Computed values

Within GGA-PBEsol, a Zn5Sc4Ca(101) slab in P4/mmm, #123 (6.6 Å film) is found to have a surface energy σ of 1.50 J/m².

Within MS-B86bl, an AgPS(100) slab in Pnma, #62 (11.8 Å film) (remark: doubtful: it includes the strain energy of another functional's geometry) is found to have a surface energy σ of 0.09 J/m².

a SnGa2Mn2(0001) slab in P-3m1, #164 (9.9 Å film) was studied in DFT-LDA (remark: doubtful: it includes the strain energy of another functional's geometry), where its surface energy σ equals 1.88 J/m².

Within HSE06 hybrid DFT, a CoFe7(11-20) slab in P-6m2, #187 (4.9 Å film) (remark: doubtful: it includes the strain energy of another functional's geometry) is found to have a surface energy σ of 3.53 J/m².

Within HISS, a Sc4CNO2(100) slab in I4/mmm, #139 (9.0 Å film) (remark: doubtful: it includes the strain energy of another functional's geometry) is found to have a surface energy σ of 1.22 J/m².

a ZrHfC(11-20) slab in P3m1, #156 (8.2 Å film) was studied in r2SCAN meta-GGA, where its surface energy σ equals 2.42 J/m².

a PdMoTi2(110) slab in Fm-3m, #225 (4.4 Å film) was studied in r2SCAN meta-GGA, where its surface energy σ equals 2.18 J/m².

Within HSE06 hybrid DFT, the (10-10) surface of CoGa2Al6 in P-62m (17.8 Å film) (remark: doubtful: it includes the strain energy of another functional's geometry) is found to have a surface energy σ of 0.98 J/m².

a ReUB4(010) slab in Cmmm, #65 (9.3 Å film) was studied in GGA-PBEsol, where its surface energy σ equals 3.04 J/m².

Within MACE-MPA-0 (machine-learned potential), the (100) surface of Ti2Mo3Si3 in Ibam (9.6 Å film) is found to have a surface energy σ of 2.52 J/m².

Within r2SCAN+SOC, a Cu7Au3(100) slab in C2/m, #12 (13.3 Å film) (remark: doubtful: it includes the strain energy of another functional's geometry) is found to have a surface energy σ of 1.47 J/m².

a Zr8CN2(001) slab in C2/m, #12 (9.7 Å film) was studied in vdW-DF2 (remark: doubtful: it includes the strain energy of another functional's geometry), where its surface energy σ equals 1.51 J/m².

Within r2SCAN meta-GGA, a Ga2GeSe(110) slab in I-42d, #122 (8.1 Å film) is found to have a surface energy σ of 0.63 J/m².

Within rigid-ion Morse (force field), a C3A(101) slab in I4/mmm, #139 (10.8 Å film) is found to have a surface energy σ of 1.15 J/m².

Within SevenNet-l3i5+D3(BJ) (machine-learned potential), an Al3GaP2Sb2(010) slab in Cm, #8 (8.2 Å film) is found to have a surface energy σ of 0.82 J/m².

Within GGA-PBEsol, an Al3InSb4(010) slab in Cm, #8 (6.6 Å film) is found to have a surface energy σ of 0.60 J/m².